{"formula": "Tl2Cu2HfSe4", "sg": "No. 12", "case": "(0 1 0) face, 5.8 Å thick", "xc": "HSE06", "computed bandgap [eV]": 1.65}